First-principles data

elementary step *MoOCl<sub>3</sub> + *AlH<sub>2</sub> → *AlH<sub>2</sub>Cl + *MoOCl<sub>2</sub> on the Mo(110) surface by harmonic transition-state theory on r2SCAN+rVV10//rev-vdW-DF2 (remark: the same calculation in rev-vdW-DF2 missed its lab check on barriers; only an estimate, as no saddle converged; further bonds break past the saddle) => log₁₀(k<sub>1</sub>/s⁻¹), forward step, per site with θ = 1 for each adsorbed reactant, T = 200 °C 0.1, log₁₀(k<sub>1</sub>/s⁻¹), forward step, per site with θ = 1 for each adsorbed reactant, T = 300 °C 2.2, log₁₀(k<sub>1</sub>/s⁻¹), forward step, per site with θ = 1 for each adsorbed reactant, T = 400 °C 3.7, lg(k<sub>rev</sub>/s⁻¹) at 300 °C, site-normalised, unit coverages 1.4
cyclo[CCH(O)CH<sub>2</sub>CHCHCH]_ad + O_ad → cyclo[CCH(O)CHCHCHCH]_ad + OH_ad on the (10-11) surface of Ru by harmonic transition-state theory on r2SCAN+rVV10//rev-vdW-DF2 (remark: the same calculation in rev-vdW-DF2 missed its lab check on barriers; a much lower path may exist) => log₁₀(k<sub>1</sub>/s⁻¹), forward step, per site with θ = 1 for each adsorbed reactant, T = 200 °C -3.1, log₁₀(k<sub>1</sub>/s⁻¹), forward step, per site with θ = 1 for each adsorbed reactant, T = 300 °C -0.2, log₁₀(k<sub>1</sub>/s⁻¹), forward step, per site with θ = 1 for each adsorbed reactant, T = 400 °C 1.8, lg(k<sub>rev</sub>/s⁻¹) at 300 °C, site-normalised, unit coverages -0.5